With PBEsol, we obtain for a (11-20)-oriented TaNbN2 surface in P-6m2, no. 187 (5.9-Å-thick slab) a surface energy of 3.28 J m⁻².

Calculations on a (010)-oriented Ta2VO6 surface in C2/m, no. 12 (7.4-Å-thick slab) with r²SCAN yield a surface energy of 1.10 J m⁻².

Calculations on a (010)-oriented Cs2In2As2O surface in C2/m, no. 12 (10.8-Å-thick slab) with r²SCAN+rVV10+SOC (remark: doubtful: it includes the strain energy of another functional's geometry) yield a surface energy of 0.59 J m⁻².

Calculations on a (110)-oriented MgAg2In surface in Fm-3m, no. 225 (7.0-Å-thick slab) with MS-B86bl (remark: doubtful: it includes the strain energy of another functional's geometry) yield a surface energy of 0.73 J m⁻².

With r²SCAN+rVV10, we obtain for the (010) surface of α-RuP4 in P21/c (4.7 Å film) (remark: doubtful: it includes the strain energy of another functional's geometry) a surface energy of 1.72 J m⁻².

With LDA, we obtain for a (100)-oriented HfSe surface in I41md, no. 109 (10.6-Å-thick slab) (remark: doubtful: it includes the strain energy of another functional's geometry) a surface energy of 1.72 J m⁻².

With PBEsol, we obtain for the (100) surface of Ca2MgNi2 in Immm (12.4 Å film) a surface energy of 1.01 J m⁻².

Calculations on a (100)-oriented VNbO4 surface in Cmm2, no. 35 (9.9-Å-thick slab) with HISS (remark: doubtful: it includes the strain energy of another functional's geometry) yield a surface energy of 1.66 J m⁻².

Calculations on the (100) surface of Sr2O5I in C2 (13.6 Å film) with SevenNet-0 (machine-learned potential) yield a surface energy of 0.94 J m⁻².

Calculations on the (10-10) surface of Mg2FeGa3 in P63/mmc (9.0 Å film) with r²SCAN (remark: doubtful) yield a surface energy of 0.73 J m⁻².

Calculations on a (001)-oriented BaIrGe surface in P213, no. 198 (6.7-Å-thick slab) with PET-MAD-S 1.6 (machine-learned potential) yield a surface energy of 0.97 J m⁻².

With HSE12s+SOC, we obtain for a (10-10)-oriented ReO3 surface in P6/mmm, no. 191 (6.2-Å-thick slab) (remark: doubtful: it includes the strain energy of another functional's geometry) a surface energy of 1.09 J m⁻².

With HISS, we obtain for a (110)-oriented HfTiTaPd surface in P4mm, no. 99 (11.4-Å-thick slab) (remark: doubtful: it includes the strain energy of another functional's geometry) a surface energy of 2.15 J m⁻².

Calculations on a (110)-oriented Sc4Ni2GaGe4 surface in C2/m, no. 12 (3.8-Å-thick slab) with HSE06 (remark: doubtful: it includes the strain energy of another functional's geometry) yield a surface energy of 1.74 J m⁻².

With PBEsol, we obtain for a (110)-oriented Ba5Sr4Mg surface in P4/mmm, no. 123 (9.2-Å-thick slab) a surface energy of 0.39 J m⁻².

With HSE06, we obtain for a (100)-oriented LaBiO2Te surface in I4mm, no. 107 (6.1-Å-thick slab) a surface energy of 0.88 J m⁻².

Calculations on a (100)-oriented Co3Pd surface in I4/mmm, no. 139 (3.6-Å-thick slab) with MEAM (force field) yield a surface energy of 2.08 J m⁻².

With HSE06, we obtain for a (010)-oriented SrPdNiGa5 surface in Imm2, no. 44 (10.7-Å-thick slab) (remark: doubtful: it includes the strain energy of another functional's geometry) a surface energy of 1.12 J m⁻².

Calculations on the (10-10) surface of NbCr2 in P63/mmc (8.4 Å film) with r²SCAN yield a surface energy of 3.10 J m⁻².

With MS0, we obtain for the (010) surface of CaLaNiCu in Amm2 (5.9 Å film) (remark: doubtful: it includes the strain energy of another functional's geometry) a surface energy of 0.99 J m⁻².

With PET-OMat-S (machine-learned potential), we obtain for the (10-10) surface of Ni3Au2CuSn6 in P-3m1 (10.6 Å film) a surface energy of 0.76 J m⁻².

With BLYP, we obtain for a (110)-oriented Sr2IrGe surface in Amm2, no. 38 (9.5-Å-thick slab) (remark: doubtful: it includes the strain energy of another functional's geometry) a surface energy of 0.49 J m⁻².

Calculations on a (10-10)-oriented Cu3Al surface in P63/mmc, no. 194 (8.9-Å-thick slab) with HSE06 (remark: doubtful: it includes the strain energy of another functional's geometry) yield a surface energy of 1.35 J m⁻².

With PBEsol, we obtain for the (110) surface of gamma-CuI in F-43m (8.4 Å film) a surface energy of 0.16 J m⁻².